DFT results

AlB2-type niobium diboride (P6/mmm), neutral boron vacancy (V_B), 24-atom cell; PBEsol; density of states within about 0.4 eV of the Fermi level: 0.283 states/eV per atom
tetragonal W2B (ditungsten boride) (I4/mcm), niobium substitutional on tungsten (Nb_W), 1 in 16; HSE06; density of states within about 0.4 eV of the Fermi level: 0.406 states/eV per atom
trigonal V3Mo5N8 (P-3m1), boron substitutional on nitrogen (B_N) (next to 3 Mo and 3 V), 1 in 16; OFR2; density of states within about 0.4 eV of the Fermi level: 0.467 states/eV per atom
trigonal Ti2W (P-3m1), niobium substitutional on titanium (Nb_Ti), 1 in 36; PBEsol; density of states within about 0.4 eV of the Fermi level: 1.355 states/eV per atom
cubic Pb3SnO (Pm-3m); PBEsol; density of states within about 0.4 eV of the Fermi level: 0.283 states/eV per atom; highest zone-centre vibration of the computed cell: 100.6 cm⁻¹
hexagonal Y6Ga2Al (P-62m), neutral yttrium vacancy (V_Y) (11-fold site), 27-atom cell; HISS; density of states within about 0.4 eV of the Fermi level: 0.772 states/eV per atom
C40 tantalum disilicide (P6422); LDA; density of states within about 0.4 eV of the Fermi level: 0.303 states/eV per atom
tetragonal TaRuPd2 (P4/mmm); HSE03; density of states within about 0.4 eV of the Fermi level: 0.511 states/eV per atom